Simulation summary

RbGaH₂ (space group Pnma) by r2SCAN => phonon free energy Fph(50 K) 95 meV/atom, phonon free energy Fph(100 K) 90 meV/atom, phonon free energy Fph(200 K) 75 meV/atom, phonon free energy Fph(298 K) 52 meV/atom, phonon free energy Fph(600 K) -50 meV/atom, phonon free energy Fph(1000 K) -234 meV/atom
RbAuO (space group I4/mmm) by r2SCAN => phonon free energy Fph(50 K) 35 meV/atom, phonon free energy Fph(100 K) 28 meV/atom, phonon free energy Fph(200 K) 3 meV/atom, phonon free energy Fph(298 K) -31 meV/atom, phonon free energy Fph(600 K) -179 meV/atom, phonon free energy Fph(1000 K) -434 meV/atom
LaTi₃O₇ (space group P2₁/m) by r2SCAN+U => phonon free energy Fph(50 K) 66 meV/atom, phonon free energy Fph(100 K) 65 meV/atom, phonon free energy Fph(200 K) 57 meV/atom, phonon free energy Fph(298 K) 41 meV/atom, phonon free energy Fph(600 K) -43 meV/atom, phonon free energy Fph(1000 K) -210 meV/atom
TiAs (space group P6₃/mmc) by r2SCAN => phonon free energy Fph(50 K) 38 meV/atom, phonon free energy Fph(100 K) 36 meV/atom, phonon free energy Fph(200 K) 22 meV/atom, phonon free energy Fph(298 K) -2 meV/atom, phonon free energy Fph(600 K) -118 meV/atom, phonon free energy Fph(1000 K) -331 meV/atom